Simulation summary

Formula & System & Method & Remark & Relative stability of substitutional Ta (energy above the lowest-energy Ta state there) [eV] \\
\hline
Ta diffusion along the Ir(111)/Ti-terminated TiN(111) coincidence interface & lattices matched 16:13 by surface cells, in-plane rotation 13.9°, TiN lattice strained to fit by 0.8% and 0.8% & PBEsol & the same calculation in r2SCAN missed its lab check; an idealized interface & 0.00 \\